r2SCAN+rVV10 run on alpha-cristobalite SiO2 (space group P41212), at 6 GPa finished: electron effective mass m* = 0.47 mₑ; vs observed: SiO2 (amorphous): electron mass 0.5 m_e (film, tunnelling effective mass, thermally grown thin oxide, Fowler-Nordheim tunnelling)
LDA run on InGaAlP3 (space group P3m1), biaxially strained by +2.25% in the (11-20) plane, cell otherwise fixed finished: theoretical E_g (direct) = 0.800 eV
PET-MAD-S 1.6 (machine-learned potential) run on Pb5CdTe6 (space group C2/m), uniaxial [100] strain of +1% finished: energy difference ΔE with respect to the unstrained lattice = 0.400 meV atom⁻¹, σ (uniaxial, tension positive) = 0.379 GPa
SevenNet-0 (machine-learned potential) run on Bi2Sc4InGaN8 (space group Cmmm) (remark: without LO-TO splitting) finished: highest phonon wavenumber at q = 0 (without LO–TO splitting) = 556 1/cm
EAM (force field) run on Fe2PtPd3Ni2 (space group Pmm2), (001)-plane biaxial strain: +0.8% finished: V/N = 13.1 Å³ per atom
PBEsol run on LaCuGe (space group P63/mmc), same cell size and shape as LaCuSn finished: mean nearest-neighbor separation = 2.850 Å, average Ge-site bond length (3 nearest neighbors) = 2.620 Å
r2SCAN+rVV10 run on In2CS (space group R3m) finished: formation energy = 0.08 eV/atom
r2SCAN run on ReMoO6 (space group Cmmm), same cell size and shape as WMoO6 (remark: doubtful) finished: mean density of states in a window of roughly ±0.4 eV centred on E_F = 0.212 states/eV per atom